Ga3AlN4 (P3m1), -1.2% biaxial strain in the (10-10) plane by PBEsol -> c-axis length 10.16 Å, density 5.534 g cm⁻³, average distance from each atom to its closest neighbor 1.913 Å, shortest N–neighbor distance in the first coordination shell 1.883 Å, longest N bond length in the first coordination shell 1.944 Å, lattice strain Δd/d0 of the (10-10) planes 0.779 %